{"compound": "Al2Ge", "space_group": "P-3m1, trigonal", "method": "r²SCAN+D3(BJ)", "computed band-gap energy [eV]": 0.00}
{"compound": "silver aluminum diselenide", "space_group": "P3m1, trigonal", "system": "uniaxial [1-100] strain of -0.75%", "method": "mTASK", "computed band-gap energy [eV]": 2.48, "observed": "unstrained AgAlSe2 (chalcopyrite, I-42d): band gap 2.55 eV"}
{"compound": "CdAlSbTe", "space_group": "Cm", "method": "hybrid DFT (HSE06)", "computed band-gap energy [eV]": 1.70}
{"compound": "Ta3ZrW2", "space_group": "P4/mmm", "system": "on the lattice of Ta3NbW2", "method": "r²SCAN-L", "computed band-gap energy [eV]": 0.00}
{"compound": "YMn2Ga2C", "space_group": "P4/mmm, tetragonal", "system": "-3% axial strain along [100] at fixed cross-section", "method": "HISS", "computed band-gap energy [eV]": 0.00}
{"compound": "Pb4CdSTe4", "space_group": "R-3m, rhombohedral", "method": "B3PW91", "computed band-gap energy [eV]": 1.17}
{"compound": "Ag2CuAsSe4", "space_group": "I-4, tetragonal", "method": "DFT (PBEsol)", "computed band-gap energy [eV]": 0.00}
{"compound": "chalcopyrite cadmium silicon diphosphide", "method": "hybrid DFT (HSE06)", "computed band-gap energy [eV]": 2.01, "observed": "band gap 2.2 eV"}
{"compound": "ordered Rb0.6Li0.4I", "space_group": "Imm2, orthorhombic", "system": "using the Cs3Li2I5 cell parameters", "method": "hybrid DFT (HSE06)", "computed band-gap energy [eV]": 4.33}
{"compound": "Rh2ZnGe", "space_group": "Fm-3m, cubic", "method": "HSEsol", "computed band-gap energy [eV]": 0.00}
{"compound": "rubidium hexachlorotitanate(IV)", "space_group": "P-3m1, trigonal", "system": "using the Cs2TiCl6 cell parameters", "method": "hybrid DFT (HSE06)", "computed band-gap energy [eV]": 3.50}
{"compound": "delta-Pd2Al3", "space_group": "P-3m1", "method": "hybrid DFT (HSE06)", "computed band-gap energy [eV]": 0.00}
{"compound": "Li2CaSi", "space_group": "F-43m, cubic", "method": "B3PW91", "computed band-gap energy [eV]": 1.06}
{"compound": "PtNiGeSi", "space_group": "Pmc21", "method": "HISS", "computed band-gap energy [eV]": 0.00}
{"compound": "elpasolite K2LiAlH6", "method": "HSEsol", "computed band-gap energy [eV]": 3.34}
{"compound": "Cd4HgSSe4", "space_group": "R3m", "system": "+1.6% biaxial strain in the (0001) plane, other dimensions held", "method": "DFT (PBEsol)", "computed band-gap energy [eV]": 0.00}